- CoNiGeSi (Pmn2_1, no. 31): r²SCAN DOS within ~0.4 eV of E_F 0.336 states/eV per atom
- TiNbS4 (Cmmm, no. 65): SevenNet-l3i5 (machine-learned potential) V/N 20.3 Å³ per atom